* Nb6SiC2N3 (space group Amm2): PET-MAD-S 1.6 (machine-learned potential) (remark: doubtful: the cell and its end members may not have kept one structure) Nb2CN–Nb2SiN mixing energy (Amm2 endmembers as reference) 98.14 meV/atom
* Nb6Si2CN3 (space group Amm2): PET-MAD-S 1.6 (machine-learned potential) (remark: doubtful: the cell and its end members may not have kept one structure) Nb2CN–Nb2SiN mixing energy (Amm2 endmembers as reference) 156.1 meV/atom